Computed values

formula  system  theory  remark  result
MgO(100) (clean surface)  Al atom (bonded to 3 Cl, and to O of the surface) of intact adsorbed AlCl3, coverage 0.71 × 10¹⁴ cm⁻²  r2SCAN+rVV10  -  shortest bond length Al-Cl 2.12 Å; longest bond length Al-Cl 2.15 Å; bond length Al-O (to the surface) 1.78 Å; height above the adsorbate-free surface's top heavy atom 2.2 Å
adsorbate-free Ir(111)  Al atom (bonded to 3 Cl, and to Ir of the surface) of intact adsorbed AlCl3, coverage 0.98 × 10¹⁴ cm⁻²  r2SCAN+rVV10  -  shortest bond length Al-Cl 2.10 Å; longest bond length Al-Cl 2.25 Å; bond length Al-Ir (to the surface) 2.43 Å; height above the adsorbate-free surface's top heavy atom 2.3 Å
clean m-ZrO2(-111)  Al atom (in AlCl2; bonded to 2 Cl, and to 2 O of the surface) of reacted AlCl3 (split into AlCl2 (on O and Zr) and Cl (on Zr)), coverage 0.75 × 10¹⁴ cm⁻²  r2SCAN+rVV10  other products may be lower  shortest bond length Al-Cl 2.09 Å; longest bond length Al-Cl 2.24 Å; shortest bond length Al-O (to the surface) 1.77 Å; longest bond length Al-O (to the surface) 1.79 Å; height above the adsorbate-free surface's top heavy atom 1.1 Å
α-cristobalite SiO2(101) with 4.9 single silanols per nm²  Al atom (bonded to 4 Cl) of intact adsorbed Al2Cl6, coverage 0.61 per nm²  r2SCAN+rVV10  partly dissociated, with a bond stretched by over 18%; at best metastable, as a reacted form is lower  shortest bond length Al-Cl 2.09 Å; longest bond length Al-Cl 2.31 Å; height above the adsorbate-free surface's top heavy atom 2.5 Å